Calculations on SrSn3Se4 (space group Cmmm) with HSE yield a volume of 28.5 Å³/atom.